Simulation summary

With DFT-r2SCAN, we obtain for a ruthenium substitutional on arsenic (Ru_{As}) in Cu3AsS4 in P-43m (on 1 of 4 sublattice sites) a unit cell dimension a of 5.245 Å, an avg. dopant–NN distance (4 neighbors) of 2.229 Å and an atomic volume change ΔΩ/Ω_0 of -0.827 %. With rev-vdW-DF2, we obtain for Cu3AgN4C4O4 in P-1 an E_f of 0.29 eV per atom. Calculations on AlB2 in P6/mmm with DFT-r2SCAN yield a volume of 8.4 Å^3/atom. With DFT-PBEsol, we obtain for a (100)-oriented surface of La2PdO2 in I4/mmm (film 3.9 angstroms in thickness) a calculated energy band gap of 1.36 eV.